First-principles data

| formula | symmetry | system | method | net spin magnetisation per cell [Bohr magnetons] | largest atomic spin magnetic moment [Bohr magnetons] |
|---|---|---|---|---|---|
| MnVCa₂O₇ | Cm | neutral vacancy on the oxygen sublattice (site 5 of 5), 33-atom cell | PBEsol+U | 8 | 2.852 |
| FeK₂C₄O₄ | Fddd | substitutional cobalt impurity at the iron site, 1 in 4 | DFT-r2SCAN | 1 | 0.309 |